Computed values

HfCo2Si in P4/mmm, +1% uniaxial strain along [110], other dimensions held / CHGNet 0.3.0 (machine-learned potential) (remark: doubtful: it relaxed to a cell whose proportions differ from the given one's by over 8%) / energy relative to the unstrained cell: 1.042 meV/atom / uniaxial stress, positive in tension: 2.486 GPa
ordered Hf<sub>0.75</sub>Zr<sub>0.25</sub>O<sub>2</sub> in P-42m, +2.4% biaxial strain in the (001) plane, other dimensions held / PBE / energy relative to the unstrained cell: 21.81 meV/atom / mean in-plane stress, positive in tension: 12.51 GPa
Na<sub>3</sub>AgO in Pm-3m, -2.4% biaxial strain in the (001) plane, other dimensions held / LDA / energy relative to the unstrained cell: 6.786 meV/atom / mean in-plane stress, positive in tension: -2.548 GPa
wurtzite AlAs in P6<sub>3</sub>mc, +1.5% biaxial strain in the (0001) plane / SevenNet-0 (machine-learned potential) / energy relative to the unstrained cell: 4.476 meV/atom / mean in-plane stress, positive in tension: 1.977 GPa
cubic double perovskite Ba<sub>2</sub>YNbO<sub>6</sub>, -0.5% biaxial strain in the (111) plane / PET-MAD-S 1.6+D3(BJ) (machine-learned potential) / energy relative to the unstrained cell: 0.580 meV/atom / mean in-plane stress, positive in tension: -1.254 GPa
α-Si<sub>3</sub>N<sub>4</sub> in P31c, -1.2% biaxial strain in the (0001) plane / PBE / energy relative to the unstrained cell: 4.699 meV/atom / mean in-plane stress, positive in tension: -5.752 GPa
GaSc<sub>3</sub>O<sub>6</sub> in R3, -0.5% biaxial strain in the (0001) plane / r²SCAN / energy relative to the unstrained cell: 0.764 meV/atom / mean in-plane stress, positive in tension: -1.964 GPa
ordered Hf<sub>0.75</sub>Zr<sub>0.25</sub>S<sub>2</sub> in C2/m, +1.6% uniaxial strain along [001] / PET-OMat-S+D3(BJ) (machine-learned potential) / energy relative to the unstrained cell: 2.153 meV/atom / uniaxial stress, positive in tension: 2.034 GPa
AgIn in P4/mmm, +3.6% biaxial strain in the (001) plane, other dimensions held / PET-OMat-S (machine-learned potential) / energy relative to the unstrained cell: 18.34 meV/atom / mean in-plane stress, positive in tension: 3.193 GPa
LuOs2Si2 in I4/mmm, -1.5% biaxial strain in the (100) plane / PET-OMat-S (machine-learned potential) / energy relative to the unstrained cell: 8.106 meV/atom / mean in-plane stress, positive in tension: -5.237 GPa
RuCo in P3m1, -2% biaxial strain in the (0001) plane / PET-OMat-S (machine-learned potential) / energy relative to the unstrained cell: 15.18 meV/atom / mean in-plane stress, positive in tension: -10.48 GPa
InCo<sub>3</sub>BiS<sub>2</sub> in R-3m, -1.5% biaxial strain in the (0001) plane / MACE-MPA-0 (machine-learned potential) / energy relative to the unstrained cell: 3.581 meV/atom / mean in-plane stress, positive in tension: -2.376 GPa
14H-SiC in P3m1, -2.4% biaxial strain in the (0001) plane / PET-MAD-S 1.6 (machine-learned potential) / energy relative to the unstrained cell: 21.75 meV/atom / mean in-plane stress, positive in tension: -14.64 GPa
In<sub>3</sub>GaSe<sub>2</sub>S<sub>2</sub> in P3m1, -4.5% biaxial strain in the (0001) plane, other dimensions held / PET-OMAD-S+D3(BJ) (machine-learned potential) / energy relative to the unstrained cell: 37.60 meV/atom / mean in-plane stress, positive in tension: -5.897 GPa
WSeTe, atomically thin sheet, +2% uniaxial strain in its plane, at right angles to a shortest lattice vector, other dimensions held / MACE-MPA-0 (machine-learned potential) / energy relative to the unstrained cell: 4.560 meV/atom / uniaxial stress, positive in tension: 2.125 N/m
W<sub>2</sub>MoSi<sub>6</sub> in C222, -1.2% biaxial strain in the (100) plane / PET-OMAD-S (machine-learned potential) / energy relative to the unstrained cell: 5.403 meV/atom / mean in-plane stress, positive in tension: -5.713 GPa
Co2WMoO8 in P2, -2.4% uniaxial strain along [100] / PET-OMat-S (machine-learned potential) / energy relative to the unstrained cell: 2.828 meV/atom / uniaxial stress, positive in tension: -3.332 GPa
PAsO<sub>4</sub> in Pnma, -2% biaxial strain in the (100) plane / rev-vdW-DF2 / energy relative to the unstrained cell: 5.143 meV/atom / mean in-plane stress, positive in tension: -3.080 GPa
LiMn2O3 in C2/c, +3% biaxial strain in the (100) plane / MACE-MPA-0 (machine-learned potential) (remark: not the ground state) / energy relative to the unstrained cell: 10.51 meV/atom / mean in-plane stress, positive in tension: 5.134 GPa
VO<sub>2</sub> in I4/mmm, +2% uniaxial strain along [001] / SevenNet-0 (machine-learned potential) / energy relative to the unstrained cell: 1.087 meV/atom / uniaxial stress, positive in tension: 0.701 GPa
In<sub>4</sub>PAsSb<sub>2</sub> in P3m1, -1.5% biaxial strain in the (0001) plane / r²SCAN / energy relative to the unstrained cell: 4.877 meV/atom / mean in-plane stress, positive in tension: -1.698 GPa
B27 FeB, +2% biaxial strain in the (001) plane, other dimensions held / PET-OMat-S (machine-learned potential) / energy relative to the unstrained cell: 10.61 meV/atom / mean in-plane stress, positive in tension: 10.09 GPa
InGaNAs in P3m1, +3.6% uniaxial strain along [1-100], other dimensions held / revTPSS (remark: doubtful: it includes the strain energy of another functional's geometry) / energy relative to the unstrained cell: 4.261 meV/atom
ordered Ge<sub>0.5</sub>Si<sub>0.5</sub>C in P3m1, +1.2% biaxial strain in the (11-20) plane / PBEsol (remark: doubtful) / energy relative to the unstrained cell: 4.981 meV/atom
ZrGeSi<sub>2</sub>O<sub>8</sub> in I-4, +1.5% biaxial strain in the (001) plane / rigid-ion Morse (force field) / energy relative to the unstrained cell: 8.003 meV/atom / mean in-plane stress, positive in tension: 8.579 GPa
SnPt3S2Se6, sheet, -0.8% uniaxial strain along a shortest lattice vector / GFN1-xTB (tight binding) / energy relative to the unstrained cell: 0.404 meV/atom / uniaxial stress, positive in tension: -0.410 N/m
ordered AlSb<sub>0.25</sub>P<sub>0.75</sub> in P-43m, -1% uniaxial strain along [001] / AM05 / energy relative to the unstrained cell: 0.533 meV/atom / uniaxial stress, positive in tension: -0.730 GPa
cubic perovskite CsPbF<sub>3</sub>, +1% uniaxial strain along [111] / PBE / energy relative to the unstrained cell: 0.165 meV/atom / uniaxial stress, positive in tension: 0.309 GPa
Mo2SeS3 in P3m1, +0.8% biaxial strain in the (0001) plane / LDA (remark: doubtful: it includes the strain energy of another functional's geometry) / energy relative to the unstrained cell: 7.573 meV/atom
HfPtSi<sub>2</sub> in Pmn2<sub>1</sub>, -3.6% biaxial strain in the (001) plane, other dimensions held / PET-OMAD-S (machine-learned potential) / energy relative to the unstrained cell: 55.28 meV/atom / mean in-plane stress, positive in tension: -17.75 GPa
ordered Ge<sub>0.4</sub>Si<sub>0.6</sub> in R-3m, +4.5% biaxial strain in the (11-20) plane / PBE / energy relative to the unstrained cell: 44.55 meV/atom / mean in-plane stress, positive in tension: 6.714 GPa
InGa<sub>5</sub>P<sub>5</sub>As in P3m1, +2% uniaxial strain along [0001] / PET-MAD-S 1.6+D3(BJ) (machine-learned potential) / energy relative to the unstrained cell: 3.729 meV/atom / uniaxial stress, positive in tension: 2.813 GPa